Calculated properties

| crystal | space group | case | theory | magnetic moment per atom [Bohr magnetons per atom] |
|---|---|---|---|---|
| CoNiCu | P4mm | (110) surface plane, film thickness 5.2 Å | optB88-vdW | 0.82 |
| UCoP2 | P4/nmm | - | HSE06 hybrid DFT | 0.68 |
| LiCaCoH6 | - | (110) film, about 9 Å thick, with Cl for the outermost H | r2SCAN meta-GGA | 0.06 |
| Mn2Hg5 | P4/mbm | (100) surface plane, film thickness 9.7 Å | r2SCAN meta-GGA | 1.19 |
| UPtIn | P-62m | (10-10) surface plane, film thickness 18.9 Å | DFT-LDA | 0.73 |
| MnCu4S5 | I-4 | (100) surface plane, film thickness 8.1 Å | BEEF-vdW | 0.10 |
| PbMn2Cl6 | P-31m | (10-11) surface plane, film thickness 12.4 Å | HSE06 hybrid DFT | 1.11 |
| Np2SO | P4/mmm | - | r²SCAN+SOC | 1.78 |
| Pd5Sn | - | slab cut parallel to the (110) plane, thickness ≈ 9 Å, indexed as {111} in the underlying cubic cell, Ni substituted for the outermost Pd | r2SCAN meta-GGA | 0.34 |
| Co4Pt5Cu | P4/mmm | - | DFT (PBEsol) | 0.92 |
| MgMnPd6 | I4mm | (100) surface plane, film thickness 5.8 Å | HSE06 hybrid DFT | 0.70 |
| Cu3Au-type VPt3 | - | (311) surface plane, film thickness 3.5 Å | HSE06 hybrid DFT | 0.53 |